Task: estimate the DFT (r2SCAN) result for Sb replacing Si in Ti3SiC2 in P63/mmc (remark: not checked against measurements).
Answer: solution energy (against bulk Sb and bulk Si) 0.34 eV

Q: What does RPBE//rev-vdW-DF2 give for atomic O on Me-amd/Ir(111) (2.5 Me-amd per nm²) (1.61 nm² cell, Me-amd: N,N'-dimethylacetamidinate) (remark: the same calculation in rev-vdW-DF2 missed its lab check on clean surfaces; the clean surface's cell may differ in width)?
A: The change in adsorption energy from the clean surface (positive if weaker) is 0.05 eV.

Q: What does RPBE//r²SCAN+rVV10 give for the reaction AlMe2* → AlMe* + Me* (further dissociation; following AlMe3 → AlMe2* + Me*; the grafted Al is bonded to two Ge of the surface) on bare Ge(100), with buckled dimers (p(2×2)) (1.28 nm² cell) (remark: not checked against measurements)?
A: The activation barrier is 0.84 eV and the reverse barrier is 0.86 eV.

Task: estimate the DFT (PBEsol) result for a single Hf adatom at a B step (with a triangular microfacet) of Rh(111).
Answer: distance to the nearest Rh atom (at the step's foot) 2.51 Å, Bader charge (at the step's foot) 1.39 e and magnitude of its Hirshfeld spin moment (at the step's foot) 0.00 μB

Task: estimate the r²SCAN+rVV10 result for the reaction Zn-O + H2O → Zn-OH + H-O of one molecule with one Zn-O bond in ZnSnO3 in non-crystalline form (at one 1.99 Å bond picked as typical, with the attacked Zn bonded to 4 O, and the leaving O to 4 Zn at angles of 90°, 109° and 113° to the bond, with the molecule beside it, before it reacts) (remark: a learned potential made the glass; other bonds change too).
Answer: Bader charge of the attacked Zn 1.31 e, Bader charge of the leaving O -1.25 e, Bader charge of the molecule's O -1.32 e and Bader charge of the transferred H 0.65 e

Task: estimate the r²SCAN+rVV10 result for the ligand transfer O* + GeF4 → O-GeF3* + F*, which hands F to a top Si atom (originally bonded to 4 O) on amorphous SiO2 containing 1.4 free OH per nm² (1.45 nm² surface cell) (remark: one patch of a glass that a learned potential made; the saddle covers only a later part of the step; the site is in a strained three-membered ring; the surface is metastable, as it has a lower form).
Answer: F-Si distance at the transition state (a bond that the reaction forms) 2.10 Å, Ge-O distance at the transition state (a bond that the reaction forms) 1.94 Å, Ge-F distance at the transition state (a bond that the reaction breaks) 1.84 Å and lower bound on the transition state's imaginary frequency 159 cm-1

Task: estimate the LAK on r²SCAN geometries result for an O atom (bonded to 2 In and 1 Ga; 2.97 Å from the defect) at interstitial H (charge -1; as a hydroxyl; nearest metals Ga at 2.4 Å, Ga at 2.5 Å, In at 3.1 Å, Ga at 3.3 Å and Ga at 3.3 Å) in amorphous In-Ga-Zn-O (In:Ga:Zn = 1:2:1) (remark: such values missed their lab check; a learned potential made the glass; metals trap two of the electrons, and in HSE06 such forms are almost never as stable as charge +1; includes a lasting rearrangement of the glass).
Answer: quadrupole coupling C_Q of ¹⁷O 4.99 MHz

Q: What does RPBE//rev-vdW-DF2 give for the reaction Si2H6* → 2 SiH3* on Ni/Si-terminated NiSi(111) precovered with 0.6 iPr-dad per nm² (1.54 nm² cell, iPr-dad: 1,4-diisopropyl-1,4-diazabutadiene) (remark: an adsorbed state may be short-lived; the reactant is unbound in this method, so this means little)?
A: The activation barrier from the adsorbed reactant is 0.59 eV.

Task: estimate the r²SCAN+rVV10 result for a single Ag atom adsorbed on the Ru(0001) surface at a biaxial tensile strain of 3%.
Answer: distance to the nearest Ru atom (at its lowest site) 2.73 Å, height above the clean surface's outermost atom (at its lowest site) 2.18 Å, Bader charge (at its lowest site) 0.00 e, magnitude of its Hirshfeld spin moment (at its lowest site) 0.00 μB and energy in the hcp hollow less that in the fcc hollow -0.014 eV

Task: estimate the r²SCAN+rVV10//rev-vdW-DF2 result for the reaction IrCl(CO)* → IrCl* + CO* on Al/Ir-terminated IrAl(110) precovered with 4.9 I per nm² (1.02 nm² cell) (remark: the same calculation in rev-vdW-DF2 missed its lab check on clean surfaces' barriers).
Answer: activation barrier from the adsorbed reactant 1.85 eV, reverse activation barrier from the separately adsorbed products 2.21 eV and energy of the transition state less that on the clean surface, both relative to the gas 1.41 eV

Task: estimate the ωB97X-D3(BJ) result for the gas-phase reaction of RuCl4 with SiH2Cl2 giving the oxidative-addition product Ru(SiH2Cl)Cl5.
Answer: Si-Cl distance (reacting bond in the second reactant) 2.04 Å, Si-Cl Mayer bond order (reacting bond in the second reactant) 1.18 and Hirshfeld charge on the Si in the second reactant 0.35 e

Task: estimate the TASK on r²SCAN geometries result for Ca-doped InP (F-43m, 3.1×10²⁰ cm⁻³, 1.56% of In sites substituted) (ordered doping with neutral centers, lattice parameters constrained to undoped r2SCAN+rVV10 values, excluding spin-orbit coupling) (remark: not checked against measurements).
Answer: dopant scattering potential for holes (rms matrix element times cell volume, between states 0.46 Å⁻¹ apart and 0.16 eV from the band edge) 28 eV Å³

Q: What does DFT (r2SCAN) give for diffusion of the interstitial F along the Σ5 (310)[001] symmetric tilt grain boundary in fluorite CoSi2 (remark: not checked against measurements; some host atoms leave their sites in the lowest form)?
A: The migration barrier (along [001]) is 1.83 eV, the migration barrier (along [1-30]) is 1.83 eV, the migration barrier in the easiest direction minus the bulk's is 0.26 eV and the migration barrier in the easiest direction minus the bulk's, plus the segregation energy is -1.22 eV.

Task: estimate the LAK on r²SCAN geometries result for an O atom (bonded to 2 In and 1 Ga at 1.83 to 2.15 Å) in a-InGaO (In:Ga = 3:1) (pristine, quenched model 8) (remark: such values missed their lab check; a learned potential made the glass).
Answer: quadrupole coupling C_Q of ¹⁷O 5.48 MHz

Task: estimate the rev-vdW-DF2 result for the band of the antisymmetric N-C stretch of CH3 bonded to N (mixed with the rock of CH3 bonded to N; one mode per cell) at the reacting site after the step SiMe3(NMe2) → SiMe3* + NMe2* on m-HfO2(-111) surface without adsorbates (cell area 1.3 nm²) (remark: the product may have lower forms).
Answer: mean length of the stretching bonds 1.479 Å

Q: What does PBEsol ΔSCF on r²SCAN+rVV10 geometries give for a C atom (in C5H9O2; bonded to 3 H and C; one of 2 alike) of reacted acetylacetone (enol) (turned into C5H9O2 (with H from the slab, on Si)) on H-terminated Si(110) (one H per top-layer Si atom) (adsorbed at a surface density of 0.80 × 10¹⁴ per cm²) (remark: not checked against measurements; other products may be lower)?
A: The core-level C 1s binding-energy shift (relative to C bonded to 3 H and C in gaseous Hacac, a mean over 2 such atoms) is -1.55 eV.

Q: What does DFT (r2SCAN) give for Li on Al's site next to interstitial H in wurtzite AlN in P63mc (charge -1, C3v symmetry, atom: the defect's Li, with 1 H, 4 N and 3 Al as neighbours)?
A: The on-site force constant (stiffest axis, with all other atoms held) is 8.87 eV/Å², the on-site force constant (middle axis, with all other atoms held) is 8.66 eV/Å² and the on-site force constant (softest axis, with all other atoms held) is 5.10 eV/Å².

Task: estimate the DD-r²SCAN result for an O monovacancy in α-quartz GeO2 in P3121 (net magnetization 1 μB (q = +1), 0 μB (q = 0), metastable geometry for q = +1) (remark: one charge is never the lowest (negative U)).
Answer: transition level above valence band (+1/0) 2.34 eV and transition level below conduction band (+1/0) 5.48 eV

Task: estimate the DFT (r2SCAN) result for a pair of substitutional silicon (replacing molybdenum) and interstitial nitrogen atoms in Mo in Im-3m (3.53 Å pair in a 108-site cell, 2 host atoms common to both first shells, N–Mo coordination number 6).
Answer: change in the relaxation volume on pairing 0.0 Å³, largest displacement of a host atom 0.37 Å, Bader charge of Si -0.54 e, shortest Si-Mo distance 2.71 Å, displacement of Si off the lattice site 0.04 Å and Bader charge of N -1.51 e

Task: estimate the PBEsol on r²SCAN+rVV10 geometries result for rock-salt MgO with 2 Ti for Mg and 2 Mg vacancies per 16 formula units (most stable configuration found, fully relaxed, C2/m symmetry, pseudocubic a ≤ b ≤ c) (remark: not checked against measurements).
Answer: mean Born effective charge of Mg along a 2.04 e, mean Born effective charge of Mg along b 2.02 e, mean Born effective charge of Mg along c 2.01 e, mean Born effective charge of Ti along a 4.79 e, mean Born effective charge of Ti along b 4.67 e and mean Born effective charge of Ti along c 4.42 e

Task: estimate the HSE06 ΔSCF on r²SCAN+rVV10 geometries result for an F atom (bonded to Si of the surface) of reacted NF3 (split into FN (on Ge and Si), F (on Si) and F (on Ge)) on Cl:Si0.5Ge0.5(100)-(2×1) with both atoms of every dimer singly Cl-terminated (adsorbed at a surface density of 0.82 × 10¹⁴ per cm²) (remark: not checked against measurements; one random arrangement of the alloy; other products may be lower).
Answer: core-level F 1s binding-energy shift (relative to F bonded to N in gaseous NF3) -3.37 eV

Q: What does LC-ωPBE-D3(BJ)/SMD//B3LYP-D4 give for the aqueous oxidation of the Ge-Te bond of GeH2(OH)-TeGeH3 (a cluster model of GeTe) by Br2 (3 further explicit waters, etchant at 1 mol/L, an alternative to the lowest path found, multistep oxidation) (remark: this method missed its lab check; rough, as a constrained structure stands in for a saddle)?
A: The Gibbs energy barrier at 25 °C (largest rise from the reactants or any minimum reached first) is 24.0 kJ/mol.

Q: What does hybrid DFT (HSE06) give for Be on In's site in InAl3P4 in P-43m (an ordered alloy) (remark: not checked against measurements)?
A: The highest stable charge is 0.00 e and the lowest stable charge is -1 e.

Task: estimate the LC-ωPBE-D3(BJ)/SMD//B3LYP-D4 with no outer waters result for the aqueous conversion of [Cu(NH3)5(H2O)]³⁺ (octahedral, triplet) to [Cu(NH3)5]³⁺ (square pyramidal, singlet) (atom balance closed with H2O(liq)) (remark: not checked against measurements).
Answer: standard Gibbs energy change at 25 °C 2.5 kJ/mol

Task: estimate the r²SCAN with semicore states result for an In atom (bonded to 5 O at 2.01 to 2.35 Å) in amorphous In-Ga-Zn-O (In:Ga:Zn = 3:2:1) (pristine, quenched model 4) (remark: such values missed their lab check, which had only other elements; a learned potential made the glass).
Answer: quadrupole coupling C_Q of ¹¹⁵In 77 MHz

Q: What does transition-state theory on r²SCAN+rVV10 give for the reaction Si-O + NH3 → Si-NH2 + H-O of one molecule with one Si-O bond in Y2Si2O7 in non-crystalline form (single typical site, bond length 1.64 Å, target Si coordination: 4 O, leaving O coordination: 1 Si and 2 Y, angles to the bond at O: 121°, 128°) (remark: not checked against measurements; a learned potential made the glass; other bonds change too; the search is unsure in glasses with a metal; the highest of 4 saddles; the H passes by way of another atom; includes the molecule's move from another atom, where it may react more easily; rough, as the saddle's unstable mode wasn't resolved; a higher saddle may lie on the way; no tunnelling or back reaction)?
A: The log10 of the rate constant in s⁻¹ (once the molecule is beside the bond, 400 °C) is -5.1 and the log10 of the rate constant in s⁻¹ (once the molecule is beside the bond, 900 °C) is 2.3.

Q: What does r²SCAN on HSE06 geometries give for a pair made of a N antisite on the B site and Al replacing B in h-BN (at the measured lattice, charge -1, spin 1/2, about C1 symmetry, nucleus: N with 3 B at 1.43 to 1.48 Å, 1.48 Å from the atom with the most spin, the lower in isotropic coupling's size of 2 such) (remark: this charge is never the stable one; a lower, rearranged state exists)?
A: The quadrupole coupling eQVzz/h of ¹⁴N is -0.55 MHz and the net spin on the atom (in its Voronoi cell) is 0.043 electrons.

Q: What does DFT (r2SCAN) give for an O atom (bonded to 2 In and 2 Zn; 3.23 Å from the defect) at interstitial H (charge +1; as a hydroxyl; nearest metals In at 2.4 Å, In at 2.4 Å, Ga at 2.4 Å, Zn at 2.6 Å and Zn at 3.2 Å) in amorphous In-Ga-Zn-O (In:Ga:Zn = 3:1:2) (remark: not checked against measurements; a learned potential made the glass; without the cell's charged background, about 0.2 eV higher per unit of positive charge; with the core hole its sign may differ)?
A: The initial-state O 1s binding-energy shift (relative to its element's mean in the defect-free film) is 0.03 eV and the initial-state O 1s binding-energy shift (relative to the same atom without the defect) is 0.34 eV.

Task: estimate the TASK on r²SCAN geometries result for ZnSe (F-43m) with Cl on 1.56% of the Se sites (3.4×10²⁰ cm⁻³) (periodic array of neutral dopants, at the undoped r2SCAN lattice, no spin-orbit coupling) (remark: not checked against measurements).
Answer: Fermi level above the conduction band edge 0.746 eV

Q: What does DFT (LDA) give for Pca2₁ ZrO2 with Ca on 6.25% and Nb on 12.5% of the cation sites (0 GPa, one Zr26Nb4Ca2O64 quasirandom supercell, spatially uniform +P to −P switching, cross-plane oxygen motion through Pbcm) (remark: not checked against measurements)?
A: The switching barrier is 122.2 meV per formula unit, the energy of the reversed state relative to the start, with the dopants left in place is 4.1 meV per formula unit and the spontaneous polarization (half the charge switched along c) is 67.9 μC/cm².

Q: What does HSE06 on r²SCAN+rVV10 geometries give for (Ca, Hf) co-doped layered hexagonal GaN with 16.7% Ca and 16.7% Hf on the cation sites, layers held flat (lattice-matched in plane to wurtzite (0001), biaxially strained by 0%, one SQS supercell (Ga32Ca8Hf8N48)) (remark: not checked against measurements)?
A: The energy relative to the wurtzite film is 343.4 meV per formula unit.

Q: What does transition-state theory on HSE06-D3(BJ)//r²SCAN+rVV10 give for the reaction C2H5* + H* → C2H6(g) (recombinative desorption) at two top atoms that face each other across a trough (In-C2H5 and As-H) on otherwise clean InAs(110) (1.57 nm² cell) (remark: r2SCAN+rVV10 missed its lab check on barriers)?
A: The log10 of the rate constant of crossing the barrier in s⁻¹ (400 °C) is 5.9, the log10 of the rate constant of crossing the barrier in s⁻¹ (550 °C) is 7.1 and the log10 of the rate constant of crossing the barrier in s⁻¹ (700 °C) is 7.9.